First-principles data

Formula	Symmetry	Functional	B<sub>0</sub> [GPa]
orthorhombic PtAu<sub>3</sub>H<sub>2</sub>	Cmcm, no. 63	r²SCAN+D4	91
Ta8CN7	Fm-3m	r2SCAN	343
cubic TaRuOsIn	F-43m, no. 216	r²SCAN+rVV10	263
tetragonal CaInSn<sub>2</sub>	P4/mmm, no. 123	r2SCAN	47
monoclinic Zn<sub>4</sub>NiS<sub>5</sub>	C2, no. 5	r2SCAN	77
monoclinic Cu<sub>4</sub>AlSi	C2/m, no. 12	r2SCAN	147
cubic AgCdP	F-43m, no. 216	r2SCAN	76
tetragonal Sr<sub>4</sub>PdH<sub>3</sub>O<sub>3</sub>	I4mm, no. 107	r²SCAN+rVV10	78
monoclinic Fe<sub>3</sub>RuS<sub>8</sub>	P2/m, no. 10	r²SCAN+rVV10	163
orthorhombic MgAlNOF<sub>6</sub>	Ima2, no. 46	r²SCAN+rVV10	55
tetragonal ordered MgSe<sub>0.5</sub>S<sub>0.5</sub>	P-4m2, no. 115	r2SCAN	55
orthorhombic Cs<sub>2</sub>AgVSe<sub>4</sub>	Ibam, no. 72	r²SCAN+rVV10	19